Calculations on the (110) surface of Sc2IrAl (space group P4/mmm) (9.3 Å film) with BEEF-vdW yield a work function of 4.16 eV.
With r²SCAN+SOC, we obtain for the (001) surface of Zr2AuC (space group Cmcm) (9.3 Å slab) a work function of 3.79 eV.